First-principles data

We ran HSE06 hybrid DFT on substitutional magnesium in Ge (germanium) (at the measured lattice, charge -1, spin 1/2, about Cs symmetry, nucleus: Ge with 4 Ge at 2.42 to 2.45 Å, 2.42 Å from the atom with the most spin) (remark: not fully relaxed; probably depends on the cell's size; sensitive to the k-mesh; the isotropic part lacks core polarization) and found that its isotropic ⁷³Ge hyperfine constant is 2.60 MHz and its b(⁷³Ge) (hyperfine tensor with A∥ = a + 2b) is -0.95 MHz.